* cobalt tantalum molybdenum oxide (Co6Ta2Mo2O17) (R32, rhombohedral): r²SCAN+U+rVV10 calculated minimum direct band gap 2.68 eV
* Ga4Be3Si3B2N12 (Pc, monoclinic): HSE06 calculated minimum direct band gap 5.97 eV, bandgap calculated with spin–orbit coupling (SOC) 5.96 eV, mass per unit volume 4.60 g/cm3, signed distance to the hull of all other phases (positive above) 107 meV/atom